Compound  Space group  Case  Method  me* [mₑ]  experimental value
cadmium monosulfide  P6_3mc  constrained to the CdSe lattice  PBE+D4  0.11  unstrained CdS (P63mc): electron mass 0.21 m_e (average weighted mass)